Calculated properties

Task: estimate the r2SCAN+rVV10 result for hexagonal YBr2F (space group P63/mmc).
Answer: enthalpy of formation -2.94 eV per atom

Q: What does DFT-r2SCAN give for hexagonal K2SiF6 (space group P63mc)?
A: The volumetric mass density is 2.95 g/cm^3, the formation energy with respect to competing phases is -73 meV/atom and the cohesive energy (E_coh) is 4.71 eV per atom.
Experimentally, K2SiF6 (hieratite, cubic, Fm-3m) has a density of 2.67 g/cm³ (specific gravity of mineral).